Formula, Space group, System, Functional, Remark, Result
amorphous In-Ga-Zn oxide (In:Ga:Zn = 2:1:3), -, "O atom (neighbours Zn at 1.86 Å (which has 4 O), Zn at 1.90 Å (4 O), In at 2.09 Å (5 O)), defect-free, quenched sample 3, 1 eV broadening, energy scale calibrated to ZnO's measured peak", r²SCAN with a full core hole, not checked against measurements; a learned potential made the glass, cross section at the 1st of 3 maxima in the O K-edge NEXAFS spectrum 1.13 Mb; O K-edge XAS intensity at the top of peak 2 of 3 (as a cross section) 0.66 Mb; photoabsorption cross-section σ at the 3rd of 3 O K-edge peaks 0.51 Mb
non-crystalline In–Ga–Zn oxide with [In]:[Ga]:[Zn] = 1:4:1, -, "O atom (bonded to 3 Ga; 3.54 Å from the defect) at an O vacancy (charge 0; the missing O was bonded to 3 Ga; nearest metals Ga at 1.2 Å, Ga at 1.7 Å, Ga at 3.0 Å, Zn at 3.1 Å and Ga at 3.5 Å)", HSE06 on r²SCAN geometries, such values missed their lab check; a learned potential made the glass, C_Q(¹⁷O) 5.54 MHz
germanium, Fd-3m, "ordered alloy formed by replacing 1 out of every 16 Ge atoms with C, cell formula Ge15C, SG F-43m, charge 0, tensile axis [111], other σ_ij = 0", r2SCAN, -, dilatation at 15% applied strain in tension 11.5 %; dilatation at 17.5% applied strain in tension 13.8 %; dilatation at 20% applied strain in tension 16.2 %
gaseous Cr(CO)4(NCMe)⁻, -, "doublet, rearranged, anion of: (acetonitrile)tetracarbonylchromium", ωB97X-D3(BJ), -, ZPE 2.185 eV
gas-phase ion-pair formation e⁻ + MoO2(NH2)(iPr-amd) → MoO2(NH2)⁻ + iPr-amd⁺ (rearranged) + e⁻, -, "iPr-amd: N,N'-diisopropylacetamidinato", r²SCAN-D4//ωB97X-D3(BJ), not checked against measurements, "E_th (thermochemical, 0 K) 8.03 eV"
Pd in place of one Mo atom 4.6 Å below the Si-terminated hexagonal MoSi2(10-11) surface, -, -, rev-vdW-DF2, -, z(Pd) − z(top atoms of clean surface) -4.64 Å; Δr(Pd) relative to the lattice site 0.10 Å; Pd–Si nearest-neighbour distance 2.57 Å; Pd–Mo nearest-neighbour distance 3.09 Å; Bader effective charge of Pd -0.57 e; maximum host-atom displacement 0.19 Å
clean iridium (111) surface, -, "ordered monolayer of the carboxylic acid C7H6O2 (R-COOH → RCOO* + ½ H2, R = phenyl), molecular coverage 5.24 nm⁻², 2 per periodic cell", r²SCAN+rVV10 on rev-vdW-DF2 geometries, not checked against measurements; a thicker slab probably binds a little more strongly, monolayer formation energy per molecule from the uncoated substrate and the vapor (negative values favorable) -1.30 eV
Ti at the coincidence boundary between Ir (111) and hexagonal wurtzite AlN (000-1) terminated by N, -, "Γ = 1/0.77 atoms/nm², 4:3 interface supercell, twisted by 30°, AlN lattice strained 1% and 1%", PBEsol, "the same calculation in r2SCAN missed its lab check; an idealized interface, with no sites tried inside the AlN; the fracture surfaces are metastable", "Rice-Wang change in cleavage work per impurity atom (negative when embrittling), impurity left on the Ir side of the cleaved interface -1.45 eV"
amorphous SiO2 containing one OH for every six silicon atoms (simulated as Si36O75H6), -, "reaction Si-O + HBr → Si-Br + H-O of one molecule with one Si-O bond, scission of a representative 1.61 Å bond, with 4 O around the attacked silicon and 2 Si subtending 170° at the leaving oxygen", r²SCAN+rVV10, the glass is a bond-switching model; the attacked bond doesn't fully break; a higher saddle may lie on the way, computed E_LUMO − E_HOMO at Γ for the TS cell 4.05 eV
4H-SiC, P63mc, "N on C's site next to a vacancy of C, on the hexagonal site of C and the quasi-cubic site of C, net spin 0 μB at charge +1 and 1 μB at charge 0, in a metastable form at charge +1", HSE06, "from an extrapolated curve; such barriers missed their lab check, and real ones can be far lower", "classical activation energy for electron capture at charge +1, from the CC diagram 0.39 eV"
amorphous In-Ga-Zn oxide (In:Ga:Zn = 3:1:1), -, "In atom (bonded to 6 O at 2.08 to 2.35 Å), defect-free, quenched sample 7", r²SCAN with semicore states, "such values missed their lab check, which had only other elements; a learned potential made the glass", indium-115 quadrupolar coupling C_Q 166 MHz
interstitial H near the interfaces of HfO2 over SiO2 on Si(110), -, "0.6 Å into Si from interface 1, upper Si(110)/SiO2 interface, 1 Si bonds at q = +1, 1 Si bonds at q = -1", HSE06, one site in one model; one charge is only metastable; this method missed its lab check, "thermodynamic charge-state transition energy (+1/0) from the top of the silicon valence band 1.29 eV; thermodynamic transition level (+1/0), energy below the conduction band minimum of Si -0.17 eV; (+1/0) charge transition level above the a-SiO2 VBM 4.83 eV; E_CBM(a-SiO2) − ε(+1/0) 2.64 eV; (+1/0) charge transition level above the a-HfO2 VBM 4.15 eV; E_CBM(a-HfO2) − ε(+1/0) 1.41 eV"
nitrogen-vacancy–hydrogen complex near the interface of Al2SiO5-capped GaN(0001), -, "depth 1.5 Å in the GaN, Ga-polar (0001) face against Al2SiO5, interface 1", HISS, one site in one model; a metastable level in HSE06; the passivant doesn't stay bonded at the defect; includes a wider rearrangement of the stack; its depth differs with its charge; the same calculation in HSE06 missed its lab check, energy of the +4/+3 transition level relative to the valence-band edge of GaN 3.21 eV; energy of the +3/+2 transition level relative to the valence-band edge of GaN 1.34 eV; energy of the +2/+1 transition level relative to the valence-band edge of GaN 3.73 eV
non-crystalline MgSiO3, -, "reaction Si-O + H2 → Si-H + H-O of one molecule with one Si-O bond, attack on Si with 4 O ligands, at one bond of length 1.65 Å selected for a low TS, leaving O attached to 1 Si and 2 Mg at 93° and 113° relative to the bond", r²SCAN+rVV10, a learned potential made the glass; other bonds change too, ΔE_ZPE for the reaction (starting from the free gas and the empty glass) 0.24 eV
hexagonal tantalum nitride, P-62m, "C diffusing interstitially, C substitutional on a N site by kick-out in the ground state, highest saddle of [001] migration, C coordinated by 1 N, host N atoms off their lattice sites", r2SCAN, -, shortest C-N interatomic distance 1.35 Å; d(C–V_N) with the vacancy at the nearest ideal N site 0.44 Å
gaseous B(SMe)3, -, name: tris(methanethiolato)borane, G0W0@ωB97X-D3(BJ)//ωB97X-D3(BJ), not checked against measurements, "BE of occupied level 10 (levels counted from the highest, degeneracies grouped) 20.4 eV; BE of occupied level 11 (levels counted from the highest, degeneracies grouped) 21.4 eV; BE of occupied level 12 (levels counted from the highest, degeneracies grouped) 24.1 eV; BE of occupied level 13 (levels counted from the highest, degeneracies grouped) 24.7 eV"
rutile germanium dioxide, -, "Al-Ga pair (Al(Ge)–Ga(Ge)), charge -1, spin 1/2, about Cs symmetry, nucleus: Al with 6 O at 1.84 to 1.98 Å, part of the defect, 1.98 Å from the atom with the most spin", DD-PBE0 on HSE06 geometries, -, aluminum-27 nuclear quadrupole coupling eQV_zz/h -4.29 MHz; net unpaired spin inside the atomic Voronoi polyhedron -0.007 electrons
O vacancy complexed with NH near the a-SiO2/β-Ga2O3(-201) heterointerface, -, 1.0 Å inside β-phase Ga2O3 from interface #1, TASK, one site in one model; a metastable level in HSE06; the passivant doesn't stay bonded at the defect; the same calculation in HSE06 missed its lab check, (+4/+3) defect level above E_V of β-Ga2O3 0.00 eV; (+3/+2) defect level above E_V of β-Ga2O3 0.66 eV; (+1/0) defect level above E_V of β-Ga2O3 0.45 eV
"uncharged 180° domain wall in an SnS-type monolayer of Sn2STe (Sn and S above, Sn and Te below)", -, "started on a row with a lower metal, two walls per 10 cells", r²SCAN+rVV10, "not checked against measurements; the wall may be at a saddle, and functionals differ widely", domain-wall energy per unit length (negative when stripes are favoured) 53.80 meV/Å; domain wall thickness from the maximum gradient between adjacent rows 4.4 Å; ratio of the peak polar displacement between domain walls to that of the monodomain layer 0.99
"aqueous Hf(OH)3-OHf(OH)3 + HF reaction (Hf–O cleavage, HfO2 cluster model)", -, "extra explicit waters: 4, etchant: 1 M, path: new group binds to the metal first", LC-ωPBE-D3(BJ)/SMD//B3LYP-D4, "this method missed its lab check; the metal has fewer neighbors than in many solids, so may react far more easily than its film; the metal may hold too few waters; ωB97M-V's barriers on metals are below measured ones; forms with a further bridge, which can be much lower, were left out", "Gibbs free energy of activation ΔG‡ at 25 °C for the greatest climb from the reactants or any previously reached minimum 54.6 kJ mol⁻¹; log10 k (Eyring, per bond, k in s⁻¹, 25 °C, 1 M etchant) 3.2"
wz-ZnO with a cation-site Ca concentration of 50%, -, "zero external stress, random alloy modelled by one Zn24Ca24O48 SQS", HSE06, not checked against measurements, ε_⊥(0) relative to c at fixed strain 8.44; static dielectric constant along c at fixed strain 12.96
clean TiN(100), -, "surface Ti atom (bonded to 5 N, and to C of the adsorbate; 0.1 Å above the adsorbate-free surface's top heavy atom) beside the adsorbed product of the step AlMe3 → AlMe2* + Me*, adsorbed at an areal density of 0.86/nm²", r²SCAN ΔSCF on r²SCAN+rVV10 geometries, "its lab check passed, but had no case like this; the program warned about the relaxation's electronic state; the product may have lower forms", "Ti 2p3/2 core-level shift with respect to the substrate line 0.39 eV; Ti 2p3/2 CLS in the initial-state approximation, relative to the substrate peak 0.33 eV; screening component of the substrate-referenced titanium 2p3/2 binding-energy shift 0.06 eV"
amorphous oxide of In and Ga in the atomic ratio 1:1, -, "10 O atoms (those within 4 Å of the defect) at interstitial H (charge -1; as H on metal; nearest metals Ga at 1.5 Å, In at 2.0 Å, In at 2.8 Å, Ga at 3.1 Å and In at 3.5 Å)", r2SCAN, "not checked against measurements; a learned potential made the glass; usually not the lowest form at this charge; without the cell's charged background, about 0.2 eV higher per unit of positive charge", mean initial-state ΔE_B(O 1s) relative to the same atoms with no defect -0.13 eV
"Si(100)-(2×1), with one Cl on each dimer atom", -, "etch step (*Si)2(*SiCl)SnCl → the surface without it + SnCl2(g) (SnCl2 leaving, with its neighbour's Cl; Sn in place of the reacting Si atom), 1.18 nm² cell", RPBE//r²SCAN+rVV10, r2SCAN+rVV10 missed its lab check on barriers; for the first to leave a perfect terrace; other bonds change too; the saddle may be that of another motion, "largest forward energy span between any two states of the reaction profile, including desorption 3.34 eV"
bimolecular gas-phase insertion step SiCl2 + Pt(CH3)2(CO)2 → Pt(SiCl2CH3)(CH3)(CO)2, -, -, PBE0-D3(BJ)//ωB97X-D3(BJ), the same calculation in ωB97M-V missed its lab check on activation energies, "Δ‡H at 298 K (singlet PES, referenced to separated reactants) -31.3 kJ mol⁻¹"
zinc-blende CdTe, F-43m, "interstitial F, with the pure elements as reservoirs", r²SCAN+rVV10 with HSE06 band edges, a lower state may be missing; not checked against measurements, formation energy ΔE_f with the Fermi level at the center of the bandgap -2.59 eV; lowest-formation-energy charge state at midgap -1 e
low quartz (silica), -, "As-Zr pair (As(Si)–Zr(Si)), charge 0, spin 1/2, about C1 symmetry, nucleus: O with 2 Si at 1.62 to 1.63 Å, 4.22 Å from the atom with the most spin", DD-PBE0 on HSE06 geometries, this charge is never the stable one, ¹⁷O A_iso -3.98 MHz; anisotropic part b of the ¹⁷O hyperfine interaction (A∥ = a_iso + 2b) -2.39 MHz; ¹⁷O quadrupole coupling constant -5.23 MHz; net unpaired spin inside the atomic Voronoi polyhedron 0.012 electrons
a single Cu adatom on monolayer WS2 under 1.5% of biaxial tension, -, -, HSE06+D3(BJ)//r²SCAN+rVV10, the same calculation in r2SCAN+rVV10 missed its lab check on metal adatoms, "adatom adsorption energy E_ads (gas-phase atom as zero, negative if bound) -1.127 eV"
monoclinic ZrO2, P21/c, "Nb on Zr's site next to Sr on Zr's site, charge -1", r2SCAN, such values missed their lab check, "initial-state O 1s BE shift vs. pristine bulk (one atom, 3.0 Å from defect center) 0.02 eV; initial-state O 1s BE shift vs. pristine bulk (one atom, 3.1 Å from defect center) -0.47 eV; initial-state O 1s BE shift vs. pristine bulk (one atom, 3.5 Å from defect center) -0.62 eV; initial-state O 1s BE shift vs. pristine bulk (one atom, 3.8 Å from defect center) 0.02 eV; initial-state O 1s BE shift vs. pristine bulk (one atom, 3.9 Å from defect center) -0.53 eV; initial-state O 1s BE shift vs. pristine bulk (one atom, 4.0 Å from defect center) 0.14 eV"
Si3Ge (space group P-4m2) in which Be replaces 2.08% of the Si atoms (7.5×10²⁰ cm⁻³), -, "ordered alloy, periodic array of neutral dopants, site beside 2 Si and 2 Ge, at the undoped r2SCAN lattice, a competing form, moved to the site beside 4 Si, site symmetry -42m", r2SCAN, not checked against measurements, energy relative to the preferred form with site symmetry mm2 0.19 eV; mean bond distance between the beryllium atom and its first neighbours 2.231 Å; Be offset from the regular lattice position 0.00 Å
oxidation of the Si–Ge bond in SiGe (modeled by the cluster SiH3-GeH3) by H2O2 combined with NH3 in aqueous solution, -, "3 additional explicit water molecules, 1 M preassociated etchant, stepwise oxidation", ωB97M-V/C-PCM//B3LYP-D4, this method missed its lab check; the change with temperature is unreliable; ωB97M-V's barriers for Ge and SiGe are far above those from measured etch rates, log10 of the Eyring rate constant per bond (s⁻¹) at 80 °C and 1 M preassociated etchant -0.9
"SiF2N(CH3)2(ads) → SiFN(CH3)2(ads) + F(ads) on NiSi(010) (Ni/Si termination, b < a < c)", -, -, r²SCAN+rVV10//rev-vdW-DF2, the same calculation in rev-vdW-DF2 missed its lab check, "E_TS − E_IS, with the adsorbed reactant as initial state 0.51 eV"